DFT results

* NaCuTe in P4/nmm, no. 129, (001) slab: r²SCAN+rVV10 surface energy per unit area 0.30 J m⁻²
* HfTa3C4 in Pm-3m, (100) surface: r²SCAN surface energy per unit area 1.71 J m⁻²
* PaC in Fm-3m, (100) surface: r²SCAN+rVV10 surface energy per unit area 1.67 J m⁻²
* LaNiSi2 in Cmcm, no. 63, (131) slab, NM calculation: r²SCAN surface energy per unit area 1.26 J m⁻²
* HfTa3Si2 in Fmm2, no. 42, (113) slab: r²SCAN surface energy per unit area 2.62 J m⁻²
* Nb4NiSi in P4/mcc, no. 124, (102) slab, NM calculation: r²SCAN surface energy per unit area 2.68 J m⁻²
* AgBiOTe in P4/nmm, no. 129, (201) slab: r²SCAN surface energy per unit area 0.37 J m⁻²
* CoNi7 in Fm-3m, no. 225, (331) slab: r²SCAN surface energy per unit area 2.47 J m⁻²
* MgPd8 in I4/mmm, no. 139, (301) slab: r²SCAN surface energy per unit area 1.49 J m⁻²
* NdMgGa in P-62m, no. 189, (0001) slab: r²SCAN surface energy per unit area 1.27 J m⁻²
* CuSn2Sb3 in Cc, no. 9, (021) slab: r²SCAN surface energy per unit area 0.55 J m⁻²
* GaAl7N8 in Cm, no. 8, (023) slab: r²SCAN surface energy per unit area 2.44 J m⁻²